First-principles data

crystal; symmetry; system; theory; remark; total moment difference (final − initial) [μB]
CaCuSn; No. 44; neutral vacancy on the Sn sublattice, 4d position, fractional coordinates 0, 0.1, 0.71, Sn-rich chemical potential; r2SCAN; ends as Cu on Sn's site beside a vacancy of Cu; 0.0
YCu4In; No. 216; neutral vacancy on the In sublattice, μ_In at the In-rich limit; r2SCAN; ends as Cu on In's site, 4.7 Å from a vacancy of Cu; 0.0
Mg2PtSi; P63/mmc; neutral Pt vacancy, Pt-rich; r2SCAN; ends as another defect, in which one Si atom has moved into the empty site; 0.0
Cu2Al2Te3Se; C2; neutral Al vacancy, Al-rich; r2SCAN+rVV10; ends as Cu on Al's site beside a vacancy of Cu; 1.2